Calculated properties

According to MACE-MPA-0 (machine-learned potential), Zr3PdZn2 (P4mm) has an incompressibility of 104 GPa. At the PET-OMat-S (machine-learned potential) level, Ba1 Ga2 Ir1 Rh1 (I-4m2, #119) (remark: without LO-TO splitting) shows a highest Γ-point phonon frequency of 236 cm^-1.